Calculated properties

A (001)-oriented surface of tetragonal rutile SnO$_{2}$ (4.8 Å slab) was studied in PET-OMAD-S (machine-learned potential), where its surface energy equals 2.13 J/m2.

A (001)-oriented surface of MoFe$_{2}$B$_{4}$ (space group Immm, orthorhombic) (12.6 Å slab) was studied in PET-OMat-S (machine-learned potential), where its surface energy equals 2.39 J/m2.

The (110) surface of AgPb (space group Pm-3m) (15.5 Å film) was studied in EAM (force field), where its surface energy equals 0.52 J/m2.

Within PET-MAD-S 1.6 (machine-learned potential), a (010)-oriented surface of WMoGe$_{2}$Si$_{2}$ (space group Cmmm, orthorhombic) (4.0 Å slab) is found to have a surface energy of 1.65 J/m2.

Within DFT-PBE, a (001)-oriented surface of FeCo$_{4}$ (space group Immm, orthorhombic) (12.6 Å slab) is found to have a surface energy of 2.42 J/m2.

A (110)-oriented surface of Nb (space group Im$\bar{3}$m, cubic) (14.0 Å slab) was studied in DFT-PBE, where its surface energy equals 2.10 J/m2. As measured, Nb (Im-3m) has a mean surface energy of 2.1 J/m² (high temperature, near melting point).

Within PET-MAD-S 1.6 (machine-learned potential), a (100)-oriented surface of Cs$_{2}$S$_{3}$ (space group Cmc2$_{1}$, orthorhombic) (3.9 Å slab) is found to have a surface energy of 0.24 J/m2.

A (0001)-oriented surface of Rh$_{3}$Si$_{2}$ (space group P$\bar{3}$m1, trigonal) (15.1 Å slab) was studied in DFT-PBEsol, where its surface energy equals 1.90 J/m2.

A (11$\bar{2}$0)-oriented surface of CuPt-ordered In$_{2}$AsSb (6.7 Å slab) was studied in RPBE, where its surface energy equals 0.34 J/m2.

Within DFT-PBEsol, a (001)-oriented surface of lacunar spinel V$_{4}$GaS$_{8}$ (space group F$\bar{4}$3m, cubic) (4.8 Å slab) is found to have a surface energy of 0.42 J/m2.

A (100)-oriented surface of B31 NiSi (10.3 Å slab) was studied in MACE-MPA-0 (machine-learned potential), where its surface energy equals 2.04 J/m2.

Within WC, a (100)-oriented surface of In$_{3}$NAs$_{2}$ (space group Imm2, orthorhombic) (8.0 Å slab) is found to have a surface energy of 0.58 J/m2.

Within rSCAN, a (110)-oriented surface of GaAlN$_{2}$ (space group P4/mmm, tetragonal) (4.1 Å slab) (remark: doubtful: it includes the strain energy of another functional's geometry) is found to have a surface energy of 1.27 J/m2.

The (0001) surface of BaPb3 (space group R-3m) (22.9 Å film) was studied in DFT-PBE (remark: doubtful: it includes the strain energy of another functional's geometry), where its surface energy equals 0.41 J/m2.

A (11$\bar{2}$0)-oriented surface of KYF$_{4}$ (space group R$\bar{3}$m, rhombohedral) (8.1 Å slab) was studied in SevenNet-l3i5 (machine-learned potential), where its surface energy equals 0.38 J/m2.

Within DFT-PBEsol, a (11$\bar{2}$0)-oriented surface of TlNaF$_{2}$ (space group R$\bar{3}$m, rhombohedral) (7.0 Å slab) is found to have a surface energy of 0.28 J/m2.